DFT results

Calculations on kesterite-type CZTS (at p = 16 GPa) with r²SCAN0 yield a calculated electronic band gap of 2.8 eV.